Computed values

Ba3SiS5 (No. 140) was studied in r2SCAN+rVV10, where its mean atoms-in-molecules (AIM) charge on Ba equals 1.50 e, its mean atoms-in-molecules (AIM) charge on Si equals 2.74 e and its mean atoms-in-molecules (AIM) charge on S equals -1.45 e. Within r2SCAN+rVV10, C32H16I2N8Sn (P-1) is found to have a mean atoms-in-molecules (AIM) charge on Sn of 2.19 e, a mean atoms-in-molecules (AIM) charge on C of 0.27 e, a mean atoms-in-molecules (AIM) charge on N of -1.35 e, a mean atoms-in-molecules (AIM) charge on H of 0.07 e and a mean atoms-in-molecules (AIM) charge on I of -0.54 e. Within r²SCAN, MnNiCuGa (F-43m) is found to have a mean atoms-in-molecules (AIM) charge on Mn of 0.57 e, a mean atoms-in-molecules (AIM) charge on Ni of -0.32 e, a mean atoms-in-molecules (AIM) charge on Cu of -0.22 e and a mean atoms-in-molecules (AIM) charge on Ga of -0.04 e. Within r2SCAN+rVV10, C5H10Cl4N3O2P3 (No. 2) is found to have a mean atoms-in-molecules (AIM) charge on C of 0.17 e, a mean atoms-in-molecules (AIM) charge on H of 0.04 e, a mean atoms-in-molecules (AIM) charge on P of 3.48 e, a mean atoms-in-molecules (AIM) charge on O of -1.37 e, a mean atoms-in-molecules (AIM) charge on N of -2.14 e and a mean atoms-in-molecules (AIM) charge on Cl of -0.62 e. Within r²SCAN, NaCaF3 (No. 62) is found to have a mean atoms-in-molecules (AIM) charge on Na of 0.91 e, a mean atoms-in-molecules (AIM) charge on Ca of 1.67 e and a mean atoms-in-molecules (AIM) charge on F of -0.86 e. double perovskite Mn2FeReO6 was studied in r2SCAN+U, where its mean atoms-in-molecules (AIM) charge on Mn equals 1.56 e, its mean atoms-in-molecules (AIM) charge on Fe equals 1.54 e, its mean atoms-in-molecules (AIM) charge on Re equals 2.78 e and its mean atoms-in-molecules (AIM) charge on O equals -1.24 e. HfNi4As2 (No. 136) was studied in r²SCAN, where its mean atoms-in-molecules (AIM) charge on Hf equals 1.76 e, its mean atoms-in-molecules (AIM) charge on Ni equals -0.07 e and its mean atoms-in-molecules (AIM) charge on As equals -0.74 e. Within r²SCAN, SrRh4Sb2 (No. 136) is found to have a mean atoms-in-molecules (AIM) charge on Sr of 1.37 e, a mean atoms-in-molecules (AIM) charge on Rh of -0.41 e and a mean atoms-in-molecules (AIM) charge on Sb of 0.13 e. Fe4TeSe3 (Amm2) was studied in r2SCAN+rVV10, where its mean atoms-in-molecules (AIM) charge on Fe equals 0.70 e, its mean atoms-in-molecules (AIM) charge on Te equals -0.48 e and its mean atoms-in-molecules (AIM) charge on Se equals -0.78 e. Mg5Pd6Bi (No. 65) was studied in r²SCAN, where its mean atoms-in-molecules (AIM) charge on Mg equals 1.59 e, its mean atoms-in-molecules (AIM) charge on Pd equals -1.34 e and its mean atoms-in-molecules (AIM) charge on Bi equals 0.07 e. Mn2PtN (No. 59) was studied in r²SCAN, where its mean atoms-in-molecules (AIM) charge on Mn equals 1.17 e, its mean atoms-in-molecules (AIM) charge on Pt equals -0.77 e and its mean atoms-in-molecules (AIM) charge on N equals -1.56 e. Within r2SCAN+rVV10, Pr4As3 (No. 220) is found to have a mean atoms-in-molecules (AIM) charge on Pr of 1.36 e and a mean atoms-in-molecules (AIM) charge on As of -1.81 e. MgSO4 (Pnma) was studied in r²SCAN, where its mean atoms-in-molecules (AIM) charge on Mg equals 1.79 e, its mean atoms-in-molecules (AIM) charge on S equals 4.11 e and its mean atoms-in-molecules (AIM) charge on O equals -1.48 e. NiRh5Ir6 (No. 71) was studied in r²SCAN, where its mean atoms-in-molecules (AIM) charge on Ni equals 0.35 e, its mean atoms-in-molecules (AIM) charge on Rh equals 0.11 e and its mean atoms-in-molecules (AIM) charge on Ir equals -0.15 e. Within r²SCAN, NbNi4P16 (No. 15) is found to have a mean atoms-in-molecules (AIM) charge on Nb of 1.39 e, a mean atoms-in-molecules (AIM) charge on Ni of 0.23 e and a mean atoms-in-molecules (AIM) charge on P of -0.14 e. K5VI8 (No. 65) was studied in r2SCAN+U+rVV10, where its mean atoms-in-molecules (AIM) charge on K equals 0.83 e, its mean atoms-in-molecules (AIM) charge on V equals 1.47 e and its mean atoms-in-molecules (AIM) charge on I equals -0.70 e.